Within r2SCAN+U+rVV10, RbKCuCl4 (space group P21/m) is found to have a mean Bader basin volume (Rb) of 27.9 Å³, a mean Bader basin volume (K) of 20.7 Å³, a mean Bader basin volume (Cu) of 12.6 Å³ and a mean Bader basin volume (Cl) of 33.1 Å³. Within r2SCAN with spin–orbit coupling, LaCoN3 (space group C2/m) is found to have a valence spin splitting of 0.00 meV, a valence spin splitting coefficient α of 0.00 eV Å, a conduction spin splitting of 0.00 meV and a conduction spin splitting coefficient α of 0.00 eV Å. Sc3O4I (space group Cmcm) was studied in r2SCAN shifted to the HSE06 gap, where its refractive index at 589 nm (along a) equals 2.24, its refractive index at 589 nm (along b) equals 2.22 and its refractive index at 589 nm (along c) equals 2.21. Within r2SCAN+U, KCe2Br6 (space group C2/m) is found to have a mean electron mass of 11.00 m_e. CaCoPtGe2 (space group I-4m2) was studied in DFT-r2SCAN, where its states at Fermi level with spin-orbit coupling equals 0.35 per eV per atom. Within DFT-r2SCAN, La2PdAuZn4 (space group Amm2) is found to have a reflectance (450 nm) of 52 %, a reflectance (550 nm) of 58 %, a reflectance (633 nm) of 55 % and a reflectance (650 nm) of 56 %. Within DFT-r2SCAN, AgTiVO5 (space group C2/c) is found to have a hole mass (at 8° from [101]) of 3.8 m_e, a hole mass (along b) of 5.0 m_e and a hole mass (at 11° from [10−1]) of 15 m_e. Within DFT-r2SCAN, TiAl3-type TaGa3 is found to have a mean Bader charge (Ta) of 0.68 e and a mean Bader charge (Ga) of -0.23 e. Within DFT-r2SCAN, Fr2RbGaF6 (space group Fm-3m) is found to have a mean Bader charge (Fr) of 0.94 e, a mean Bader charge (Rb) of 0.90 e, a mean Bader charge (Ga) of 2.18 e and a mean Bader charge (F) of -0.83 e. Within DFT-r2SCAN, CaCuAl (space group Pnma) is found to have a plasma frequency of 3.64 eV, a rms Fermi velocity of 5.82 ×10⁵ m/s, a resistivity times mean free path of 22.4 ×10⁻¹⁶ Ω m², a lowest plasma frequency of 3.33 eV, a highest plasma frequency of 3.83 eV and a resistivity times mean free path along best axis of 18.8 ×10⁻¹⁶ Ω m². Within DFT-r2SCAN, Cs2TiW3O12 (space group R-3m) is found to have a quadrupole coupling size (Ti) of 8.77 MHz, a highest NQR line (Ti) of 1.88 MHz, a field gradient Vzz (W) of -29.5 ×10²¹ V/m² and a field gradient's asymmetry (W) of 0.29. Na2PuSbTe4 (space group P2/m) was studied in r2SCAN+rVV10, where its hole mass (along b) equals 0.19 m_e, its hole mass (at 11° from [10−1]) equals 3.3 m_e and its hole mass (at 11° from [101]) equals 7.6 m_e.